DFT results

According to r²SCAN, Al2 Ba1 Pt3 in P6/mmm has a quadrupole coupling size (Al) of 7.96 MHz and a highest NQR line (Al) of 2.39 MHz.
According to r2SCAN+U, Cr1 O8 P2 Sr1 Zn1 in P-1 has a quadrupole coupling size (Zn) of 19.2 MHz, a highest NQR line (Zn) of 5.67 MHz, a field gradient Vzz (Cr) of -2.60 ×10²¹ V/m², a field gradient's asymmetry (Cr) of 0.99, a quadrupole coupling size (Cr) of 9.43 MHz and a highest NQR line (Cr) of 5.44 MHz.